DFT results

Q: What does r2SCAN give for InSnBr3 (R3c)?
A: The enthalpy of formation is -0.78 eV/atom.

Q: What does HSE06 give for Li$_5$SbO$_5$ (C2/m, No. 12)?
A: The enthalpy of formation is -1.92 eV/atom.

Task: estimate the r2SCAN result for HfTi3N4 (Pm-3m).
Answer: enthalpy of formation -1.90 eV/atom

Q: What does r2SCAN+rVV10 give for KInSe2 (Fdd2)?
A: The enthalpy of formation is -1.07 eV/atom.